[B3LYP-D4/C-PCM with no outer waters] water-solvated [Pt(C2H4NO2)2] complex, square planar, singlet, ligand bound by 2 amine N and 2 carboxyl O; ligand, in any protonation state: glycinate: N–H bond length for the most positively charged H = 1.025 angstrom, vibrational ZPE = 376.1 kJ/mol, coordination number of Pt = 4